Calculated properties

gas-phase reaction PH2(NHtBu) → PH2 + NHtBu; a collision-limit estimate on ωB97M-V//PBE0-D3(BJ) (remark: not checked against measurements); maximum possible log10 k∞ at 200 °C, k∞ in s⁻¹: -14.8; maximum possible log10 k∞ at 300 °C, k∞ in s⁻¹: -8.9; maximum possible log10 k∞ at 400 °C, k∞ in s⁻¹: -4.7
gas-phase reaction BMe2(NCO) → BMe2 + NCO; a collision-limit estimate on ωB97M-V//PBE0-D3(BJ) (remark: not checked against measurements); maximum possible log10 k∞ at 200 °C, k∞ in s⁻¹: -44.4; maximum possible log10 k∞ at 300 °C, k∞ in s⁻¹: -33.3; maximum possible log10 k∞ at 400 °C, k∞ in s⁻¹: -25.5
gas-phase reaction Ti(NMe2)3(Me-amd) → Ti(NMe2)2(Me-amd) + NMe2, Me-amd: N,N'-dimethylacetamidinato; a collision-limit estimate on ωB97M-V//PBE0-D3(BJ) (remark: not checked against measurements); maximum possible log10 k∞ at 200 °C, k∞ in s⁻¹: -6.9; maximum possible log10 k∞ at 300 °C, k∞ in s⁻¹: -2.1; maximum possible log10 k∞ at 400 °C, k∞ in s⁻¹: 1.2
gas-phase reaction WPhF5 → WF5 + Ph; a collision-limit estimate on r2SCAN-D4//PBE0-D3(BJ) (remark: not checked against measurements); maximum possible log10 k∞ at 200 °C, k∞ in s⁻¹: -8.1; maximum possible log10 k∞ at 300 °C, k∞ in s⁻¹: -3.2; maximum possible log10 k∞ at 400 °C, k∞ in s⁻¹: 0.2